C4H12Cl2CoN20 (P4nc), at 8 GPa by vdW-DF -> effective mass of electrons 1.25 m_0
TaCo (Pm-3m) by LDA (remark: not the ground state; doubtful) -> atomic volume 13.5 Å³ per atom